Task: estimate the r2SCAN+rVV10 result for V(110) on Li-terminated LiAlO2(101) (remark: this method failed a lab check: a work of adhesion's change between two substrates).
Answer: separation work 1.31 J m-2, work of adhesion (limited to the metal's work of cohesion) 1.31 J m-2 and θ_c 124 deg

Task: estimate the r2SCAN with HSE06 band edges result for NiSi2 on a Si(110) substrate, with Zr segregated at the interface (remark: this method failed its lab check).
Answer: n-SBH 0.26 eV and p-SBH 0.86 eV

Task: estimate the r2SCAN+rVV10 result for a film of CoAl(110) (Pm-3m) on WS2(0001) (P63/mmc) (remark: this method failed a lab check: work of separation).
Answer: ideal work of separation (W_sep) 0.82 J m-2

Q: What does HSE06 + SOC give for the junction between InGaSb (62.5% In) and AlSb, coherently strained to (001)-oriented In0.625Ga0.375Sb?
A: The conduction-band edge of AlSb above that of In0.625Ga0.375Sb is 0.685 eV, the valence-band edge of In0.625Ga0.375Sb above that of AlSb is 0.320 eV, the calculated band gap of In0.625Ga0.375Sb is 0.127 eV and the calculated band gap of AlSb is 1.132 eV.

Q: What does a dielectric-dependent hybrid + SOC give for the junction between β-(Al0.125Ga0.875)2O3 and β-Al1.25In0.25Ga0.5O3, coherently strained to (−201)-oriented β-Al1.25In0.25Ga0.5O3?
A: The conduction-band edge of β-Al1.25In0.25Ga0.5O3 above that of β-(Al0.125Ga0.875)2O3 is 0.594 eV, the calculated band gap of β-(Al0.125Ga0.875)2O3 is 5.339 eV and the calculated band gap of β-Al1.25In0.25Ga0.5O3 is 6.013 eV.

Task: estimate the r2SCAN with HSE06 band edges result for CoSn2 on a SiGe(110) substrate (remark: this method failed its lab check).
Answer: n-SBH 0.70 eV and p-SBH 0.33 eV

Task: estimate the r2SCAN+rVV10 result for Pnma Ni2Si(001) on I-42m Cu2ZnSiTe4(001) (remark: this method failed a lab check: work of separation).
Answer: ideal work of separation (W_sep) 1.40 J m-2

Q: What does r2SCAN+rVV10 with HSE06 band edges give for Sb2Se3(100) (Pnma) on CaMg2Sb2(0001) (P-3m1)?
A: The valence-band edge of Sb2Se3 above that of CaMg2Sb2 is -1.30 eV and the conduction-band edge of Sb2Se3 above that of CaMg2Sb2 is -1.13 eV.

Q: What does r²SCAN give for hydrogen interstitial at the interface between type-B NiSi2(111) and Si(111) (2D concentration of 1.95×10¹⁴ atoms per cm²) (remark: another sort of site lies lower; an idealized interface; this method failed its lab check)?
A: The energy difference, interstitial in the Si interior minus principal interface site is 1.26 eV, the relative energy of the interface interstitial (main interface site as zero) is 0.00 eV, the ΔE (interstitial in NiSi2 interior minus main interface site) is 1.39 eV and the ΔE (substituting for Si in bulk NiSi2, relative to the main interface site) is 0.59 eV.

Q: What does r2SCAN+rVV10 give for F-43m AlP(110) on F-43m HfPdSn(110)?
A: The ideal work of separation (W_sep) is 1.87 J m-2, the shortest film–substrate distance is 2.46 Å and the interface dipole barrier is 0.30 eV.

Q: What does dielectric-dependent PBE0 give for the 4H-SiC–a-La0.8Ti0.2O1.37N0.15 interface (remark: a learned potential made the glass)?
A: The calculated dielectric film band gap (E_g) is 4.384 eV.

Q: What does r2SCAN+rVV10 give for NiAl(110) on zinc blende-structured BN(110) (remark: this method failed its lab check)?
A: The separation work is 1.42 J m-2, the work of adhesion (limited to the metal's work of cohesion) is 1.42 J m-2 and the θ_c is 107 deg.

Task: estimate the r²SCAN result for largely disordered Pb3Be/a-ZrO2, with 4.5 O/nm² at the interface (remark: a learned potential made the glass).
Answer: work function of the separated electrode 4.754 eV

Task: estimate the r2SCAN with HSE06 band edges result for Ti3Pt on a H-terminated diamond(110) substrate (remark: this method failed its lab check).
Answer: n-SBH 4.86 eV and p-SBH 0.43 eV

Task: estimate the r2SCAN with hybrid band edges result for the GaN–a-Zr0.8Lu0.2O1.9 interface (remark: a learned potential made the glass).
Answer: valence-band edge of GaN above that of Zr0.8Lu0.2O1.9 0.967 eV

Task: estimate the a dielectric-dependent hybrid + SOC result for the junction between La0.5Bi0.5Sc0.25Lu0.75O3 and SrZr0.75Sn0.25O3, coherently strained to (001)-oriented SrZr0.75Sn0.25O3.
Answer: valence-band edge of La0.5Bi0.5Sc0.25Lu0.75O3 above that of SrZr0.75Sn0.25O3 1.195 eV, calculated band gap of La0.5Bi0.5Sc0.25Lu0.75O3 3.934 eV and calculated band gap of SrZr0.75Sn0.25O3 6.239 eV